SevenNet-l3i5 (machine-learned potential) run on FeVTi2 [P4/mmm] finished: volume = 14.0 Å³ per atom
PBEsol run on AlTi3O [Cmcm] finished: volume = 13.5 Å³ per atom
r2SCAN+D3(BJ) run on La6Sb2AsBr6 [P-31m] finished: volume = 34.0 Å³ per atom
PBEsol run on Sn4S7O [R3m] finished: volume = 22.0 Å³ per atom